We ran ωB97M-V//r2SCAN+rVV10 on the reaction Al* + 3 F* + SiBr4(g) → Al vacancy + AlF2Br(g) + SiFBr3(g) at a top Al atom (originally bonded to 5 F) on α-AlF3(11-20) slab (1.39 nm² surface cell) (remark: r2SCAN+rVV10 missed its lab check on which materials etch) and found that its total reaction energy per atom removed is 3.73 eV.
We ran DD-PBE0 on HSE06 geometries on the iron-nitrogen pair (Fe_Ga–N_i) in wurtzite GaN (q = +2, S = 2, approximate C1 symmetry) (remark: may be spin-contaminated) and found that its total net spin on iron atoms is 3.68 electrons, its total net spin on gallium atoms is 0.07 electrons and its total net spin on nitrogen atoms is 0.25 electrons.
When the nearest metal to an H on metal at an O vacancy holding one H (charge +1) in amorphous oxide with a metal composition of In:Ga:Zn = 1:1:4 is calculated with HSE06 ΔSCF on r2SCAN geometries (remark: not checked against measurements; a learned potential made the glass; without the cell's charged background, about 0.2 eV higher per unit of positive charge; some sites include a lasting rearrangement of the glass), the mean shift in Ga 2p core-electron binding energy (ΔCEBE) across 8 sites where the atom is gallium, measured from that element's average in the defect-free film is 0.38 eV, the minimum Ga 2p core-level binding-energy shift over 8 Ga sites (relative to the Ga mean in the defect-free film) is 0.11 eV, the Ga 2p core-level binding energy shift relative to the Ga average in the defect-free film (maximum over 8 sites where the atom is Ga) is 0.65 eV, the mean shift in Zn 2p core-electron binding energy (ΔCEBE) across 9 sites where the atom is zinc, measured from that element's average in the defect-free film is 0.48 eV, the minimum Zn 2p core-level binding-energy shift over 9 Zn sites (relative to the Zn mean in the defect-free film) is 0.13 eV and the Zn 2p core-level binding energy shift relative to the Zn average in the defect-free film (maximum over 9 sites where the atom is Zn) is 1.04 eV.
We ran TASK on V_O + N near the interface of a-Hf0.5Zr0.5O2 on a-SiO2 (1.2 Å deep in a-Hf0.5Zr0.5O2, measured from interface 1) (remark: one site in one model; shallow levels aren't counted; the passivant doesn't stay bonded at the defect; the defect moves or rebonds away from this site; includes a wider rearrangement of the stack; a more oxidized form may be more stable) and found that its stable defect charge at E_F − E_V = 0, with E_V that of a-Hf0.5Zr0.5O2 is 5 e and its stable charge state with the Fermi level at the conduction band minimum of a-Hf0.5Zr0.5O2 is -1 e.
When a surface Al atom (bonded to 3 N, and to 2 F of the adsorbate; 1.6 Å below the adsorbate-free surface's top heavy atom) beside reacted WF6 (turned into F6OW (with O from the slab, on Al)) on AlN(10-10) slab with each top Al terminated by a single OH and each top N by a single H (at a coverage of 1.08/nm²) is calculated with r2SCAN ΔSCF on r2SCAN+rVV10 geometries (remark: its lab check passed, but had no case like this; the surface is metastable, as it has a lower form; other products may be lower), the ΔBE(Al 2p3/2) vs. the substrate peak is 0.97 eV, the Al 2p3/2 CLS in the initial-state approximation, relative to the substrate peak is 0.59 eV and the Al 2p3/2 core-level shift from the substrate line (final-state part only) is 0.38 eV.
When Al(dmap)(CH3)2 adsorbed on Al-terminated Ni2Al3(10-11) (dmap: 1-dimethylamino-2-propoxide) is calculated with detailed balance with unit sticking on r2SCAN+rVV10//rev-vdW-DF2 (remark: the same calculation in rev-vdW-DF2 missed its lab check on binding energies), the log10 k_des(200 °C) in s⁻¹ is 1.6, the log10 k_des(300 °C) in s⁻¹ is 4.5 and the log10 k_des(400 °C) in s⁻¹ is 6.5.
When the aqueous cleavage of the Si-O bond of SiF3-OSiH3 (a cluster model of SiO2) by HF2⁻ (4 further explicit waters, etchant at 1 mol/L, associative path) is calculated with ωB97M-V/C-PCM//B3LYP-D4 (remark: this method missed its lab check), the free energy of the product complex with respect to the isolated reactants at 25 °C is -41.1 kJ/mol.
When the reactant complex of the gas-phase ligand exchange Co(Me-amd)2 + Zn(C2H5)2 → Co(Me-amd)(C2H5) + Zn(Me-amd)(C2H5) (quartet; Me-amd: N,N'-dimethylacetamidinate) is calculated with PW6B95-D3(BJ)//ωB97X-D3(BJ) (remark: not checked against measurements), the H − H(separated reactants) at 298 K is -56.5 kJ/mol.
When the hafnium-magnesium pair (Hf_Al–Mg_Al) in theta-Al2O3 (charge -1, spin 1/2, on the Al site with 6 O at a mean 1.93 Å and the Al site with 6 O at a mean 1.93 Å, about C1 symmetry, nucleus: Mg with 6 O at 1.97 to 2.19 Å, part of the defect, 3.15 Å from the atom with the most spin) is calculated with HSE06 (remark: the isotropic part lacks core polarization), the ²⁵Mg HFC principal component A_ii (smallest in magnitude) is -0.07 MHz, the magnesium-25 hyperfine interaction along the principal axis of second-strongest coupling is 0.16 MHz and the ²⁵Mg HFC principal component A_ii (largest in magnitude) is 0.17 MHz.
When a Si atom (bonded to 3 O at 1.62 to 1.63 Å and 1 Si at 2.55 Å; 1.3 Å from the defect's centre; 5.3 Å into the amorphous SiO2 from the other interface) at an O vacancy (charge 0; 5.5 Å into the amorphous SiO2 from the interface) in a stack of SiO2/Si0.75Ge0.25(110) system with the in-plane lattice parameter fixed to that of Si is calculated with HSE06 ΔSCF (remark: atoms' shifts narrowly missed their lab check; one small model of the interface; the frozen core made Si's shifts 12% too large in test molecules), the XPS binding-energy shift of Si 2p from the same atom's defect-free value is -0.56 eV.
We ran r2SCAN on HSE06 geometries on Zn on B's site in BN [F-43m] (charge 0, spin 1/2, about C3v symmetry, nucleus: B with 4 N at 1.53 to 1.57 Å, 1.53 Å from the atom with the most spin, mean of 3 alike) (remark: in a test radical the isotropic part was over 25% off the all-electron value) and found that its isotropic hyperfine parameter a for ¹¹B is -15.1 MHz and its dipolar hyperfine coupling T of ¹¹B (A∥ = a_iso + 2T) is 1.11 MHz.
We ran r2SCAN+rVV10//rev-vdW-DF2 on the reaction Ni(EtCp)2* → Ni(EtCp)* + (EtCp)* on Ni/Si-terminated NiSi(111) precovered with 2.6 Si per nm² (surface cell area 1.54 nm²) (remark: the same calculation in rev-vdW-DF2 missed its lab check on clean surfaces' barriers; DFT didn't follow the whole path) and found that its intrinsic activation energy of the surface step, from the adsorbed reactant is 1.37 eV and its transition-state energy relative to the gas-phase reactant is -0.39 eV.
We ran r2SCAN+rVV10 on r2SCAN geometries on an extra lanthanum atom in a borosilicate glass with four B to 15 Si atoms (E_F at midgap) (remark: not checked against measurements; the glass is a bond-switching model) and found that its preferred charge state is 1 e.
We ran DD-r2SCAN + one-dimensional multiphonon theory with HSE06 coupling on a cobalt atom occupying a tin lattice site (Co_Sn) in cassiterite (SnO2) (net magnetization 1 μB (q = 0), 2 μB (q = -1), metastable geometry for q = -1) (remark: a lower electronic state was found; from an extrapolated curve; such values missed their lab check badly, and real capture can be far faster) and found that its direct non-radiative multiphonon capture cross-section for electrons at room temperature, defect initially in charge state 0 is 8.9e-19 cm².
When an MFM capacitor at V = 0 (film: Pca21 ZrO2 (001), both electrodes: Mo (110)) (8 cation planes thick, bcc Mo strained to fit the film, abrupt single-domain model, polarization counted from cubic fluorite, with 1/2 O added and 1/2 H added for each outermost cation at its top interface, polarized toward the top interface) is calculated with PBEsol with a finer k-mesh on r2SCAN+rVV10 geometries (remark: the same calculation in HSE06 missed its lab check), the conduction-band offset from the electrode Fermi level (P away from the interface) is 1.19 eV, the electron barrier Φ_e at the interface with positive bound polarization charge is 1.12 eV, the hole injection barrier at the electrode from which the polarization points away is 2.66 eV and the φ_Bp at the interface where P points from the film into the electrode is 2.73 eV.
When a surface Ga atom (bonded to 4 O, and to O of the adsorbate; 2.2 Å below the adsorbate-free surface's top heavy atom) beside the adsorbed product of the step O-InCl2* + H2O → O-InCl(OH)* + HCl (earlier: InCl3 monomer binds at O-H and loses Cl as HCl) on amorphous InGaZnO4 surface with OH at an areal density of 6.9 nm⁻² (at a coverage of 0.86/nm²) is calculated with PBEsol ΔSCF on r2SCAN+rVV10 geometries (remark: its lab check passed, but had no case like this; one small patch, and a learned potential made the glass; the surface is metastable, as it has a lower form; its calibration, in a metal, may not carry over; the product may have lower forms), the Ga 2p3/2 binding energy (referenced to the vacuum level of the adsorbate-free surface, calibrated to one measured line) is 1121.55 eV.
We ran HSE06 on (Mg, Nb) co-doped monoclinic Hf0.5Zr0.5O2 (P21/c) with 6.25% Mg and 12.5% Nb on the cation sites (fully relaxed, single Hf13Zr13Nb4Mg2O64 SQS) (remark: not checked against measurements) and found that its average ion-clamped dielectric constant ε_∞ is 4.48.
We ran r2SCAN on HSE06 geometries on an osmium atom occupying a silicon lattice site (Os_Si) in 4H-SiC (4H polytype, charge -1, spin 1/2, on the hexagonal site of Si, about Cs symmetry, nucleus: Si with 4 C at 1.85 to 1.90 Å, 3.09 Å from the atom with the most spin, mean of 2 alike) and found that its atomic spin population (Voronoi partitioning) is 0.043 electrons.
We ran HSE06 on the lithium-titanium pair (Li_Mg–Ti_Mg) in B1 MgO (lowest-energy configuration for each charge state) (remark: not checked against measurements) and found that its lowest of the three principal elastic dipole components, charge +1, Fermi level pinned to the VBM (positive = lattice dilation) is -0.9 eV, its elastic dipole tensor, middle principal component, q = +1, E_F at VBM, positive if the defect expands the lattice is -0.1 eV and its largest eigenvalue of the defect force-dipole tensor at charge +1, with the Fermi level at the valence band edge (positive when the defect expands the lattice) is 0.5 eV.
When a freestanding (010)-oriented HfO2 thin film 6 cation layers thick, cut from the ferroelectric orthorhombic Pca2_1 phase (polar axis c, 2×1 cell, bare, doped with 2 N for O and 1 O vacancy per 53 Å² cell, dopants in the middle layers) is calculated with PBEsol on r2SCAN+rVV10 geometries (remark: not checked against measurements; the doped film is only metastable; includes a rearrangement of a face; its sign can depend on which middle layer the dopants took), the vacuum-level offset relative to its undoped value (high-E_vac face minus low-E_vac face, labelled prior to doping) is -0.01 eV.
We ran r2SCAN with HSE06 band edges on Se on F's site in rhombohedral YOF [R-3m] (with the pure elements as reservoirs) (remark: not checked against measurements) and found that its formation energy (E_F = E_g/2) is 7.89 eV and its defect charge state q (E_F at midgap) is -1 e.
We ran r2SCAN+rVV10 on rev-vdW-DF2 geometries on an ordered monolayer of the carboxylic acid C19H38O2 (R-COOH → RCOO* + H*, R = octadecyl, H* on a surface anion) on clean rutile TiO2 (110) surface (surface density 2.61 molecules per nm², 1 in each cell) (remark: this kind of calculation missed its lab check; sensitive to the slab's thickness; such changes were mostly too negative) and found that its Φ_coated − Φ_uncoated (step in E_vac at zero band bending) is -1.47 eV.
We ran r2SCAN ΔSCF on HSE06 geometries on a Ga atom (bonded to 5 O at 1.81 to 2.09 Å; 2.5 Å from the defect's centre; 0.1 Å into the β-Ga2O3 from the interface) at interstitial H (charge +1; 0.1 Å into the amorphous Al2O3 from the interface) in a stack of amorphous Al2O3 on β-Ga2O3(-201) (remark: atoms' shifts narrowly missed their lab check; one small model of the interface; the glass has partly ordered) and found that its Ga 2p core-level binding-energy shift vs. the mean line in undefected β-Ga2O3 is 0.98 eV.
We ran HISS on carbon substituted for silicon near the interface of SiO2 with the (11-20) face of 4H-SiC (4-fold C-coordinated site in 4H-SiC, 2.3 Å away from interface 1) (remark: one site in one model; the same calculation in HSE06 missed its lab check) and found that its trap energy E_T − E_V for the +1/0 transition, with E_V of 4H-SiC is 0.00 eV.
When the fluorine-titanium pair (F_O–Ti_Hf) in HfSiO4 [I41/amd, No. 141] (charge 0, Cs symmetry, atom: the defect's F, with 1 Si and 1 Hf as neighbours) is calculated with r²SCAN, the largest wavenumber from the one-atom partial Hessian (rest of the lattice frozen) is 634 cm^-1, the single-atom vibrational frequency along the axis of intermediate stiffness with all other atoms frozen is 300 cm^-1 and the single-atom vibrational frequency in the softest direction with all other atoms frozen is 216 cm^-1.
We ran HSE06 on r2SCAN geometries on an O atom (bonded to 3 In and 1 Ga; 3.95 Å from the defect) at interstitial H (charge +1; as a hydroxyl; nearest metals In at 2.5 Å, In at 2.6 Å, Zn at 2.6 Å, In at 2.7 Å and Zn at 2.7 Å) in amorphous oxide with a metal composition of In:Ga:Zn = 5:1:3 (remark: such values missed their lab check; a learned potential made the glass) and found that its C_Q (e²qQ/h) of ¹⁷O is 1.41 MHz.
We ran PBE0-D3(BJ) on r2SCAN+rVV10 geometries on one He atom in hydrogenated silicon-rich silicon nitride (SRN, a-SiN:H, H atomic fraction 13%) represented by Si52N56H16 (lowest-energy site in one cell, centered 2.48 Å from the nearest atom of the pristine glass, shortest contact He–H 2.51 Å) (remark: not checked against measurements; the glass is a bond-switching model) and found that its E(host + dissolved gas) − E(host) − E(free gas) is -0.04 eV.
We ran DLPNO-CCSD(T)/CBS//B3LYP-D4 plus ωB97M-V/SMD solvation on the aqueous-phase reaction of Si(OH)F2-OH with F⁻ that breaks the Si–O bond (extra explicit waters: 3, etchant: 1 M, mechanism: associative) (remark: this method missed its lab check; the change with temperature is unreliable) and found that its common logarithm of the transition-state theory (TST) rate per bond per second in 1 molar etchant at 80 °C is -0.1.
We ran r2SCAN+rVV10 on the band of the torsion of OH bonded to Si (the lower in wavenumber of 2 such; one mode per cell) at the reacting site after the step O-Ru(C5H5)(CO)2* + H2O → O-Ru(OH)(CO)2* + CpH (earlier: RuCpEt(CO)2 binds at O-H and loses Et as C2H6) on alpha-cristobalite SiO2 (101) surface carrying 4.9 × 10¹⁴ single silanols/cm² (cell area 1.6 nm²) (remark: not checked against measurements; the product may have lower forms; less sure, as it couples to atoms that were held) and found that its IR intensity per cell with the field normal to the surface is 0.9 km/mol.
When aqueous-phase scission of the indium–oxygen bond in InCl2(H2O)-OIn(OH)2(H2O) (a molecular model for In2O3) by H3PO4 (plus 3 explicit H2O, etchant conc. 1 M, route beginning with attachment of the incoming group to the metal) is calculated with PBE0-D3(BJ)/SMD//B3LYP-D4 (remark: this method missed its lab check; the metal has fewer neighbors than in many solids, so may react far more easily than its film; the metal may hold too few waters; ωB97M-V's barriers on metals are below measured ones; forms with a further bridge, which can be much lower, were left out), the largest free energy barrier at 25 °C measured from the reactants or any preceding minimum is 23.3 kJ/mol and the common logarithm of the transition-state theory (TST) rate per bond per second in 1 molar etchant at 25 °C is 8.7.
We ran RPBE//rev-vdW-DF2 on the surface reaction (CH3)3CNH2(ad) → CH3C(CH2)(CH3)NH2(ad) + H(ad) on ethylbenzene-modified Mo(110) (1.7 molecules nm⁻²) (1.75 nm² cell, PhEt: ethylbenzene) (remark: the layer rearranges into a higher form than its reference, and a lower one may exist; the search may have missed a lower arrangement of the layer) and found that its intrinsic activation energy of the surface step, from the adsorbed reactant is 1.38 eV.
We ran r2SCAN+rVV10 on a shorted capacitor of polar (Pca21) Hf0.5Zr0.5O2 (001) between Mo(110) electrodes (8 cation planes thick, ordered alloy, bcc Mo strained to fit the film, single domain, polarization counted from cubic fluorite, with Sn in place of all the outermost cations at its top interface, polarized toward the top interface) (remark: the same calculation in HSE06 missed its lab check; an interface reacted) and found that its conduction-band offset from the electrode Fermi level (P away from the interface) is 1.62 eV, its electron barrier Φ_e at the interface with positive bound polarization charge is 1.68 eV, its hole injection barrier at the electrode from which the polarization points away is 3.01 eV and its φ_Bp at the interface where P points from the film into the electrode is 2.95 eV.